Simulation summary

According to r2SCAN on HSE06 geometries, Ir on Si's site in α-quartz SiO2 (space group P3221) (charge 0, spin 3/2, about C1 symmetry) has a combined contribution of all iridium atoms to the net spin magnetisation of 1.83 electrons, a combined contribution of all oxygen atoms to the net spin magnetisation of 1.13 electrons and a combined contribution of all silicon atoms to the net spin magnetisation of 0.04 electrons. According to DD-PBE0 on HSE06 geometries, an Ir substitutional in silicon (S = 1/2 center, net charge 0, symmetry ~C3v) has a combined contribution of all iridium atoms to the net spin magnetisation of 0.22 electrons and a combined contribution of all silicon atoms to the net spin magnetisation of 0.78 electrons.